Calculated properties

Formula & Case & Functional & Remark & Result \\
\hline
OH-terminated SiO2(101) (α-cristobalite, single silanols, 4.9 OH nm⁻²) & etch step (*O)2Si(OH)2 + HF(g) → (*O)SiF(OH)2 + *OH (HF breaking the Si-O back bond; once the site has reacted with 1 H2O), computational cell spanning 1.63 nm² in the surface plane & HSE06-D3(BJ)//r2SCAN+rVV10 & r2SCAN+rVV10 missed its lab check on barriers & activation energy E_a with respect to the adsorbed reactant state 1.45 eV; TS energy relative to isolated reactants 0.81 eV; reverse activation barrier 1.17 eV \\
amorphous Al2O3 with 7.2 OH per nm² & reaction SiMe3Cl → SiMe3* + Cl* (SiMe3Cl = chlorotrimethylsilane), 1.11 nm² cell & HSE06-D3(BJ)//r2SCAN+rVV10 & r2SCAN+rVV10 missed its lab check on barriers; one patch of a glass that a learned potential made; the slab has a lower form & reaction barrier from the adsorbed state 1.18 eV; E_TS relative to the separated reactants 0.33 eV \\